{"formula": "orthorhombic niobium phosphide NbP3", "sg": "Pnma, #62", "xc": "DFT-r2SCAN", "heat of formation [eV per atom]": -0.46}
{"formula": "cubic Y-Sc-Fe compound YScFe4", "sg": "F-43m, #216", "xc": "DFT-PBE", "heat of formation [eV per atom]": -0.16}
{"formula": "orthorhombic cobalt aluminum boride Co2AlB2", "sg": "Cmmm, #65", "case": "without spin polarization", "xc": "DFT-r2SCAN", "heat of formation [eV per atom]": -0.25}
{"formula": "CaCu5-type LaCu5", "xc": "DFT-r2SCAN", "heat of formation [eV per atom]": -0.14, "observed": "formation enthalpy = -75.7 kJ/mol, or -0.131 eV/atom (298 K)"}